First-principles data

According to r2SCAN with the coupling to phonons, tetragonal TiSiTe (space group P4/nmm) has an electronic specific heat coefficient γ calculated with r2SCAN of 2.52 mJ/(mol K²).

According to r2SCAN+rVV10 with independent particles and HSE06's gap, hexagonal potassium copper sulfide KCuS (space group P63/mmc) has an ε∞ (IPA) of 5.15, a spread in the absorption edge across light polarizations of 2.30 eV, a theoretical maximum solar cell efficiency for a film 500 nm thick of 27.5 % and an α(589 nm) of 4.36 per μm.

At the PBEsol, quasi-harmonic to first order level, Mg2Zn2Mo5N9 (space group R3m) shows an average linear thermal expansion coefficient at 300 K (PBEsol) of 6.1 ppm/°C, a mean linear CTE (300–1000 K, PBEsol) of 7.6 ppm/°C, an average Grüneisen parameter at 300 K (PBEsol) of 1.60 and a PBEsol thermal pressure coefficient at 300 K of 4.78 MPa/K.

As measured, NaBO2 (R-3c) has a density of 2.46 g/cm³ (298 K). At the r2SCAN+rVV10 level, orthorhombic NaBO2 (space group Cmc21) shows a mass per unit volume of 2.19 g/cm^3, a decomposition energy (negative if stable) of 57 meV/atom and a cohesion energy of 5.69 eV per atom.

According to DFT-HSE06, rhombohedral KNaHF (space group R3m) has a calculated minimum direct band gap of 5.92 eV.

According to DFT-r2SCAN, tetragonal barium silver antimonide BaAg2Sb2 (space group P4/nmm) has a net magnetic moment μ of 0.0 μB/atom.

According to DFT-r2SCAN, Cs2AlBS4 (space group P-1) has a net magnetic moment μ of 0.0 μB/atom.

At the DFT-r2SCAN level, tetragonal PrH2F (space group I4/mmm) shows a mass per unit volume of 6.18 g/cm^3 and a decomposition energy (negative if stable) of 182 meV/atom.